DFT results

compound, symmetry, case, functional, remark, net μ_spin per cell [μB], largest local spin magnetic moment μ_spin [μB]
ordered SnS₁.₅Se₀.₅, "P3m1, #156", "P_S (site 3 of 3), 1 out of 12", PBE+D3, "doubtful: the moment doesn't fit the electron count, so bands are partly filled on this k-mesh", 0.876, 0.180
LiF, Fm-3m, "neutral F vacancy, 32-atom cell", LDA, -, 1, 0.029
GaCu₂ScO₄, "P3̄m1, #164", "Hg_Ga, 1 out of 4", r2SCAN, -, 1, 0.093
HgP₄, "P2₁/c, #14", "neutral P_Hg, periodic cell with 40 atoms", LDA, -, 0.924, 0.368
GaBP2, R3m, "neutral Ga vacancy, under +1% of biaxial strain in the (0001) plane ({111} on the underlying cubic axes), 28-atom cell", PBEsol, doubtful, 0.000, 0.000
ordered Ge₀.₇Si₀.₃, "R3m, #160", "Mn_Si (site 2 of 3), dopant: Mn, 11.1%", PBE+rVV10L, "doubtful: the moment doesn't fit the electron count, so bands are partly filled on this k-mesh", 3.446, 3.304
CdPbI₄, "P3m1, #156", "In_Cd, 1 out of 4", PBE+rVV10L, "doubtful: the moment doesn't fit the electron count, so bands are partly filled on this k-mesh", 0.567, 0.164
Al₂Ga₃InN₆, "P3m1, #156", "Cd_Al (site 1 of 2), 1 out of 6", PBEsol, "doubtful: the moment doesn't fit the electron count, so bands are partly filled on this k-mesh", 0.716, 0.072
C, -, "N_C in a sheet, dopant: N, 5.56%", PBE, "doubtful: the moment doesn't fit the electron count, so bands are partly filled on this k-mesh", 0.556, 0.077
rhombohedral LaOF, "R3̄m, #166", "neutral v_La, periodic cell with 24 atoms", r2SCAN, -, 3, 0.774
ordered MgS₀.₅Se₀.₅, "C2/m, #12", "P_S, biaxially strained by -2.4% in the (112̄0) plane ({110} in cubic notation), substituted fraction 1/9", r2SCAN, -, 1, 0.346
ordered In₀.₂₅Sc₀.₅Al₀.₂₅N, "P4̄m2, #115", "neutral v_N (next to 2 In and 2 Sc), periodic cell with 32 atoms", r2SCAN, doubtful, 0.499, 0.078
AlBN₂, "R3m, #160", "neutral v_Al, periodic cell with 28 atoms", PBEsol, -, 3, 0.550
wurtzite GaN, P63mc, "neutral N interstitial, 36-atom cell", PBE, -, 1, 0.210
AlAs, -, "neutral Al_As, periodic cell with 32 atoms", HSE06+D3(BJ), doubtful, 0.250, 0.020
NaHS, "P2₁/m, #11", "neutral v_H, periodic cell with 36 atoms", LDA, -, 1, 0.348